Simulation summary

* GaYN2 in P-4m2, #115: DFT (PBE) elastic constant C13 107.0 GPa, elastic constant C33 161.0 GPa, elastic constant C44 32.46 GPa, isotropic Poisson ratio (VRH) 0.371, polycrystalline longitudinal sound velocity 5.768 km/s, transverse elastic wave velocity in the polycrystal 2.611 km/s